Calculated properties

- CoAg (P-6m2, no. 187), (11-20) surface, film thickness 4.1 Å: DFT (PBE) nearest-neighbor distance averaged over all atoms 2.477 Å, film thickness t from the outermost nuclear positions 2.954 Å, smallest interatomic separation 2.107 Å
- beta-AlGaO3 (C2/m), (100) surface, 11.8 Å film: DFT (PBE) nearest-neighbor distance averaged over all atoms 1.862 Å, film thickness t from the outermost nuclear positions 9.951 Å, smallest interatomic separation 1.821 Å
- ScInO3 (R-3, no. 148), (0001) surface, film thickness 9.6 Å: DFT (PBEsol) nearest-neighbor distance averaged over all atoms 2.054 Å, film thickness t from the outermost nuclear positions 7.249 Å, smallest interatomic separation 1.980 Å
- wurtzite indium(III) nitride (P6_3mc, no. 186), (10-10) surface, film thickness 9.2 Å: DFT (PBEsol) nearest-neighbor distance averaged over all atoms 2.094 Å, film thickness t from the outermost nuclear positions 7.188 Å, smallest interatomic separation 2.041 Å
- CdHgTe2, (11-20) film, about 7 Å thick ({110} on the underlying cubic axes), with Se for the outermost Te: DFT (PBE) nearest-neighbor distance averaged over all atoms 2.717 Å, vertical distance between the top and bottom atoms 4.636 Å, substituent–host nearest-neighbor distance in the film 2.678 Å
- GeSnO4 (Cmmm), (100) surface, 13.1 Å film: DFT (PBE) nearest-neighbor distance averaged over all atoms 1.929 Å, film thickness t from the outermost nuclear positions 12.71 Å, smallest interatomic separation 1.816 Å
- AuCdSn2, (10-10) film, about 12 Å thick (on the ordered crystal's own axes), with Si for the outermost Sn: DFT (PBEsol) nearest-neighbor distance averaged over all atoms 2.717 Å, vertical distance between the top and bottom atoms 9.220 Å, substituent–host nearest-neighbor distance in the film 2.514 Å
- NiCuAl (Imm2, no. 44), (100) surface, film thickness 6.9 Å: DFT (PBE) nearest-neighbor distance averaged over all atoms 2.472 Å, film thickness t from the outermost nuclear positions 5.530 Å, smallest interatomic separation 2.426 Å
- Mn2Cu3 (C2/m, no. 12), (100) surface, film thickness 7.3 Å: DFT (PBEsol) nearest-neighbor distance averaged over all atoms 2.500 Å, film thickness t from the outermost nuclear positions 6.408 Å, smallest interatomic separation 2.482 Å
- YbTe (Fm-3m), (001) surface, 9.3 Å film: DFT (r2SCAN) nearest-neighbor distance averaged over all atoms 3.088 Å, film thickness t from the outermost nuclear positions 6.458 Å, smallest interatomic separation 3.035 Å
- Au2CuSn3 (P-3m1, no. 164), (10-10) surface, film thickness 11.1 Å: DFT (PBEsol) nearest-neighbor distance averaged over all atoms 2.671 Å, film thickness t from the outermost nuclear positions 9.546 Å, smallest interatomic separation 2.589 Å
- ZrGe2 (Cmcm), (001) surface, 7.5 Å film: DFT (PBEsol) nearest-neighbor distance averaged over all atoms 2.620 Å, film thickness t from the outermost nuclear positions 5.832 Å, smallest interatomic separation 2.537 Å
- Cd2ZnSeTe2 (Imm2, no. 44), (010) surface, film thickness 8.8 Å: DFT (r2SCAN) nearest-neighbor distance averaged over all atoms 2.635 Å, film thickness t from the outermost nuclear positions 7.343 Å, smallest interatomic separation 2.484 Å
- Lu2Pd2In (P4/mbm, no. 127), (100) surface, film thickness 3.8 Å: DFT (PBEsol) nearest-neighbor distance averaged over all atoms 2.700 Å, film thickness t from the outermost nuclear positions 2.417 Å, smallest interatomic separation 2.693 Å
- NbVAsP (Imm2, no. 44), (100) surface, film thickness 5.0 Å: DFT (PBE) nearest-neighbor distance averaged over all atoms 2.460 Å, film thickness t from the outermost nuclear positions 3.936 Å, smallest interatomic separation 2.202 Å
- lautite (CuAsS) (Pnma, no. 62), (100) surface, film thickness 22.9 Å: DFT (PBE) nearest-neighbor distance averaged over all atoms 2.282 Å, film thickness t from the outermost nuclear positions 21.07 Å, smallest interatomic separation 2.222 Å